| Compound | Space group | Case | Theory | Remark | Result |
|---|---|---|---|---|---|
| Ru(CH2CHCHCH2)(CO)3(ads) → Ru(CO)3(ads) + CH2CHCHCH2(ads) on O-covered Ru(0001), initial O coverage 10.1 atoms nm⁻² | - | 1.59 nm² cell | RPBE//rev-vdW-DF2 | the barrier may be too high, as the path starts above the reactants' lowest state; only an estimate, as no saddle converged; the top lies below the separated reactants or products | energy of the transition state relative to the gas-phase reactant 0.94 eV; energy of the transition state less that on the clean surface, both relative to the gas 2.25 eV |
| diamond-cubic Ge | - | complex of interstitial oxygen and a substitutional nitrogen atom, at the measured lattice, charge 0, C1 symmetry, atom: the defect's O, with 2 Ge as neighbours | DFT-r2SCAN | the cell may be too small | on-site force constant (stiffest axis, with all other atoms held) 37.4 eV/Å²; on-site force constant (middle axis, with all other atoms held) 7.17 eV/Å²; on-site force constant (softest axis, with all other atoms held) 1.03 eV/Å² |
| gaseous SiH3(NH2) | - | name: aminosilane | binary-encounter-Bethe (BEB) theory on G0W0 levels//ωB97X-D3(BJ) | not checked against measurements | total electron-impact ionization cross section at 12 eV 0.208 Å²; total electron-impact ionization cross section at 15 eV 1.05 Å²; total electron-impact ionization cross section at 20 eV 2.78 Å²; total electron-impact ionization cross section at 30 eV 5.22 Å²; total electron-impact ionization cross section at 50 eV 6.99 Å²; total electron-impact ionization cross section at 70 eV 7.24 Å² |
| amorphous Si3N4 (F: 4.3 nm⁻², NH: 4.3 nm⁻²) | - | surface N atom (bonded to H and 2 Si, and to Hf of the adsorbate; 0.7 Å below the adsorbate-free surface's top heavy atom) beside intact adsorbed Hf(NMe2)4, coverage 0.86 per nm² | PBEsol ΔSCF on r2SCAN+rVV10 geometries | its lab check passed, but had no case like this; one small patch, and a learned potential made the glass; the surface is metastable, as it has a lower form | core-level N 1s binding energy (from the vacuum level of the adsorbate-free surface, calibrated to one measured line) 403.11 eV; core-level N 1s binding-energy shift (relative to the substrate's own line) 0.18 eV |
| gas-phase protolysis Ti(NH2)CpCl2 + NH3 → Ti(NH2)2CpCl + HCl | - | - | ωB97M-V//ωB97X-D3(BJ) | this method missed its lab check on activation energies | transition-state enthalpy at 298 K (relative to the separated reactants, singlet path, step 1 of 2) 51.2 kJ/mol |
| Ge–Si bond oxidation in Ge(SiH3)(OH)2-SiH3 (SiGe cluster model) by aqueous H2O2 | - | no further explicit waters, etchant at 1 mol/L, an alternative to the lowest path found, multistep oxidation | PBE0-D3(BJ)/SMD//B3LYP-D4 | this method missed its lab check; ωB97M-V's barriers for Ge and SiGe are far above those from measured etch rates | Gibbs energy barrier at 25 °C (largest rise from the reactants or any minimum reached first) 119.7 kJ/mol |
| the product complex of the gas-phase ligand exchange HfH3F + SiH4 → HfH4 + SiH3F | - | singlet | ωB97X-D3(BJ) | - | Hf-F distance (bond that the reaction breaks) 3.85 Å; Hf-F Mayer bond order (bond that the reaction breaks) 0.02; Si-H distance (bond that the reaction breaks) 3.60 Å; Si-H Mayer bond order (bond that the reaction breaks) 0.00; Hf-H distance (bond that the reaction forms) 1.85 Å; Hf-H Mayer bond order (bond that the reaction forms) 0.98 |
| protonolysis reaction BCl3(g) + (CH3)3CNH2(g) → BCl2NHC(CH3)3(g) + HCl(g) | - | - | ωB97M-V//ωB97X-D3(BJ) | this method missed its lab check on activation energies | activation enthalpy at 298 K (from separated reactants, singlet path) 1.5 kJ/mol |
| O-site vacancy in amorphous quaternary Ga–Sn–Zn–O, Ga:Sn:Zn = 1:2:4 | - | - | HISS | a learned potential made the glass; leaves out levels buried in the valence band; some of its traps are shallow in r2SCAN, and may ionise in a larger cell | standard deviation over sites of the filled Kohn-Sham defect level (charge 0) 0.44 eV |
| Ge(110)-Cl surface | - | neutral Se atom on Ge's site, 1.36 nm² cell | RPBE//r2SCAN+rVV10 | r2SCAN+rVV10 missed its lab check; includes a rearrangement of the surface; includes the strain of a crowded layer | segregation energy from the sixth atomic layer to the third atomic layer (negative if favourable) -0.68 eV |
| initially clean Pd(111) after adsorption of 22.9 F atoms per nm² | - | removal of one surface atom as Pd(g), 0.79 nm² cell | RPBE//r2SCAN+rVV10 | not checked against measurements; a rebuilt layer, which a real surface needn't reach; an upper bound; its electronic state is in doubt; r2SCAN+rVV10's magnetism here may be an artefact | removal energy (at the easiest site found, with any ligands taken from the surface) 2.70 eV |
| GeSe2 glass | - | reaction Se-Se + HBr → Se-Br + H-Se of one molecule with one Se-Se bond, at one 2.41 Å bond picked for a low transition state, with the attacked Se bonded to 1 Ge and 1 Se, and the leaving Se to 1 Ge and 1 Se at an angle of 86° to the bond, in the product | r2SCAN+rVV10 | a learned potential made the glass | distance from the attacked Se to the leaving Se 3.63 Å; distance from the attacked Se to the molecule's Br 2.39 Å; distance from the molecule's Br to the transferred H 2.51 Å; distance from the leaving Se to the transferred H 1.47 Å |
| clean Cu(111) surface | - | C atom (bonded to 2 H, N and C; one of 2 alike) of intact adsorbed trimethyl(pyrrolidino)silane, coverage 0.67 per nm² | RPBE ΔSCF on r2SCAN+rVV10 geometries | its lab check passed, but had no case like this | core-level C 1s binding energy (from the Fermi level, calibrated to one measured line) 285.42 eV |
| OH-terminated monoclinic HfO2(001) (7.6 bridging OH nm⁻²) | - | band of the Hf-O stretch of OH bonded to three Hf (one mode per cell) at the reacting site after the step O-H* + HfCl4 → O-HfCl3* + HCl, 1.1 nm² cell | DFT-PBEsol | such values missed their lab check in r2SCAN+rVV10; the product may have lower forms; less sure, as it couples to atoms that were held | harmonic wavenumber 477 cm-1 |
| InP | #216 | interstitial H at the core of the 90° Shockley partial dislocation with In core atoms, Burgers vector 1/6⟨112⟩, line along ⟨110⟩, glide plane (111), core structure: glide set, with the double-period reconstruction, one defect per 16.7 Å of line | HSE06 on r2SCAN geometries | the same calculation in r2SCAN missed its lab check in Si; includes the potential of a charged line, which depends on the cell | binding energy to the dislocation (positive if they attract, Fermi level 0.82 eV above the valence band) 1.19 eV; binding energy to the dislocation (positive if they attract, Fermi level 1.35 eV above the valence band) 1.15 eV |
| TiSi2 | #63 | manganese atom occupying a silicon lattice site, the lowest of the inequivalent sites, rich limits set by the pure elements or spontaneous vacancies, ignoring other compounds | optB86b-vdW on r2SCAN geometries | not checked against measurements | solution energy (Ti-rich, Mn from bulk Mn) -0.17 eV; solution energy (Si-rich, Mn from bulk Mn) 0.68 eV |